First-principles data

Compound & Case & Theory & Remark & NQCC C_Q for ¹⁷O [MHz] \\
\hline
amorphous InGaZnO$_{4}$ with a low mass density of 5.24 g cm⁻³ & O atom (bonded to 2 In, 1 Ga and 1 Zn; 3.82 Å from the defect) at an O vacancy (charge +2; the missing O was bonded to 2 In, 1 Ga and 1 Zn; nearest metals Zn at 1.9 Å, Ga at 2.0 Å, In at 2.3 Å, In at 3.1 Å and In at 3.6 Å) & LAK on r²SCAN geometries & such values missed their lab check; a learned potential made the glass; includes a lasting rearrangement of the glass & -3.27 \\